{"formula": "P at the Σ5 (001) twist grain boundary in fcc Ir", "case": "one solute atom per 0.74 nm²", "xc": "DFT-r2SCAN", "remark": "not checked against measurements", "free-surface segregation energy, ΔE_seg^FS, relative to substitutional solute in bulk Ir, for the lowest-energy site on either fracture surface (negative = segregation favored) [eV]": -4.41}